Calculated properties

KTa(AsO4)2 (C2/m, No. 12) was studied in r2SCAN, where its number of 4p electrons per arsenic atom in filled states equals 1.2, its As 4p-band center vs. VBM (occupied states) equals -4.63 eV, its number of 2p electrons per oxygen atom in filled states equals 4.9 and its O 2p-band center vs. VBM (occupied states) equals -2.42 eV. SrFeAl3 (Pm-3m) was studied in r2SCAN, where its number of 3d electrons per iron atom in filled states equals 7.2, its barycentre of the filled part of the Fe 3d band referenced to the Fermi energy equals -2.00 eV, its number of 3p electrons per aluminum atom in filled states equals 2.3 and its barycentre of the filled part of the Al 3p band referenced to the Fermi energy equals -2.72 eV.